- monoclinic LaCe2Ge (P21/m, #11): r2SCAN formation energy from the elements -0.54 eV/atom
- monoclinic Ca2IrP2 (C2/m, #12): r2SCAN formation energy from the elements -1.11 eV/atom